Computed values

We ran HISS on an N vacancy with added H near the interface of SiO2 on the polar faces of GaN (1.3 Å into the GaN from interface 1, the Ga face, (0001), of GaN against SiO2) (remark: one site in one model; the defect moves or rebonds away from this site; includes a wider rearrangement of the stack; an unsure charge correction; its depth differs with its charge; not checked against measurements) and found that its passivation reaction energy E_r (products minus reactants) using H₂ molecules as the reference, with the Fermi level halfway between the GaN band edges is 0.06 eV.
When an Si₂=N• dangling bond with added H near the polar-face Si₃N₄/Al₀.₂₅Ga₀.₇₅N interface (interface 2 between Al₀.₂₅Ga₀.₇₅N (N face, (000-1)) and amorphous Si₃N₄, 1.8 Å into the Si₃N₄) is calculated with r2SCAN (remark: one site in one model; a lower structure may be missing; not checked against measurements), the passivation reaction energy E_r (products minus reactants) using H₂ molecules as the reference, with the Fermi level halfway between the Al₀.₂₅Ga₀.₇₅N band edges is -2.01 eV.